First-principles data

Q: What does DFT-r2SCAN give for PdIrZr$_3$ (Cmcm, #63)?
A: The Drude plasma energy ħΩ_p is 2.96 eV, the square root of the mean-square Fermi velocity is 2.58 ×10⁵ m/s, the figure of merit ρ$_{0λ}$ is 16.6 ×10⁻¹⁶ Ω m², the minimum plasma frequency is 2.79 eV, the maximum plasma energy ħω_p is 3.12 eV and the product of resistivity and electron mean free path along the most favourable axis is 14.9 ×10⁻¹⁶ Ω m².

Task: estimate the r2SCAN+rVV10 result for indium(III) telluride (In$_2$Te$_3$) (C2/m, #12).
Answer: Drude plasma energy ħΩ_p 0.67 eV, square root of the mean-square Fermi velocity 2.16 ×10⁵ m/s, figure of merit ρ$_{0λ}$ 261 ×10⁻¹⁶ Ω m², minimum plasma frequency 0.62 eV, maximum plasma energy ħω_p 0.74 eV and product of resistivity and electron mean free path along the most favourable axis 233 ×10⁻¹⁶ Ω m²

Task: estimate the DFT-r2SCAN result for GaPtRhMn (I-4m2, #119).
Answer: Drude plasma energy ħΩ_p 3.38 eV, square root of the mean-square Fermi velocity 6.24 ×10⁵ m/s, figure of merit ρ$_{0λ}$ 28.7 ×10⁻¹⁶ Ω m², minimum plasma frequency 2.86 eV, maximum plasma energy ħω_p 4.22 eV and product of resistivity and electron mean free path along the most favourable axis 20.5 ×10⁻¹⁶ Ω m²

Q: What does DFT-r2SCAN give for Mo$_9$Rb$_2$S$_{11}$ (R-3c, #167)?
A: The Drude plasma energy ħΩ_p is 1.27 eV, the square root of the mean-square Fermi velocity is 1.69 ×10⁵ m/s, the figure of merit ρ$_{0λ}$ is 55.3 ×10⁻¹⁶ Ω m², the minimum plasma frequency is 1.22 eV, the maximum plasma energy ħω_p is 1.37 eV and the product of resistivity and electron mean free path along the most favourable axis is 47.6 ×10⁻¹⁶ Ω m².